- amorphous InGaZnO4, In atom (bonded to 7 O; to 6 O without the defect; 2.65 Å from the defect) at interstitial H (charge -1; as a hydroxyl; nearest metals Zn at 2.5 Å, Zn at 2.6 Å, In at 2.6 Å, In at 2.8 Å and Ga at 2.9 Å): HSE06 on r2SCAN geometries (remark: such values missed their lab check, which had only other elements; a learned potential made the glass; metals trap two of the electrons, and in HSE06 such forms are almost never as stable as charge +1; includes a lasting rearrangement of the glass) quadrupole coupling C_Q of ¹¹⁵In 107 MHz